First-principles data

At the DFT-HSE06 level, BiMgO5Ti [P21/c] shows a calculated Eg of 0.0 eV.
According to DFT-HSE06, MnS3Sr2 [Pnma] has a calculated Eg of 3.0 eV.
According to DFT-HSE06, Br4KTi [P-1] has a calculated Eg of 2.9 eV.
At the DFT-HSE06 level, Cl8Co2CrK [R-3] shows a calculated Eg of 3.0 eV.
At the DFT-HSE06 level, C5H3Ag2N3O5 [P21/c] shows a calculated Eg of 3.0 eV.
According to DFT-HSE06, TlScTe2 [P63/mmc] has a calculated Eg of 0.5 eV.
At the DFT-HSE06 level, NaCa2InCl8 [P2/m] shows a calculated Eg of 4.8 eV.
According to DFT-r2SCAN, Sr2CuO2F2 [I4/mmm] has a calculated Eg of 0.6 eV.
At the r2SCAN+rVV10 level, AcCs3Sc2Te6 [C2/m] shows a calculated Eg of 1.5 eV.
According to DFT-HSE06, K4CuNp3O12 [I4/mmm] has a calculated Eg of 2.9 eV.
According to DFT-HSE06, C17H15FO3S [P-1] has a calculated Eg of 4.1 eV.
Experiment gives Si (Fd-3m) a band gap of 1.11 eV (diamond structure). At the DFT-HSE06 level, diamond cubic Si [Fd-3m] shows a calculated Eg of 1.1 eV.
According to DFT-HSE06, Cl6K2MnNa [I4/m] has a calculated Eg of 1.8 eV.
According to DFT-HSE06, AgCuMnF6 [P42nm] has a calculated Eg of 1.1 eV.
At the DFT-HSE06 level, Cs3F6Mo [Fm-3m] shows a calculated Eg of 3.7 eV.
According to DFT-r2SCAN, Na2Mo4O13 [P-1] has a calculated Eg of 2.4 eV.
According to DFT-r2SCAN, Fe4NiTa [F-43m] has a calculated Eg of 0.0 eV.
According to DFT-HSE06, AgO12P3V2 [R-3c] has a calculated Eg of 2.4 eV.
According to r2SCAN+rVV10, PoI [C2/m] has a calculated Eg of 0.7 eV.
According to DFT-HSE06, C15H12N4S [P-1] has a calculated Eg of 3.3 eV.
At the DFT-HSE06 level, LiCr5Te8 [F-43m] shows a calculated Eg of 0.0 eV.
At the DFT-HSE06 level, Cs2O8P2Sn [P-3] shows a calculated Eg of 5.8 eV.
At the r2SCAN+U level, Ag2CrGaO4 [P-3m1] shows a calculated Eg of 1.4 eV.
At the DFT-HSE06 level, AgGaLa2Te5 [Cmc21] shows a calculated Eg of 0.9 eV.